Computed values

crystal & theory & V_xs/A [Å] \\
\hline
the asymmetric 33.6° grain boundary (-2 -13 5)/(-3 -3 2) (Σ33) in fcc Ag & r2SCAN & 0.36 \\